Computed values

Crystal, Symmetry, Method, Result
MnGe2O6, P42/mnm, r2SCAN with spin–orbit coupling, Mn orbital moment for magnetization along the c axis -0.014 μB; orbital moment μ_L of Mn for spins parallel to the a axis -0.015 μB
Ni1 Pt2 Ru1, Pmmm, r2SCAN with spin–orbit coupling, Ni orbital moment for magnetization along the c axis 0.045 μB; Ru orbital moment for magnetization along the c axis 0.073 μB; Pt orbital moment for magnetization along the c axis 0.036 μB; Ni orbital moment for magnetization along the b axis 0.041 μB; Ru orbital moment for magnetization along the b axis 0.082 μB; Pt orbital moment for magnetization along the b axis 0.033 μB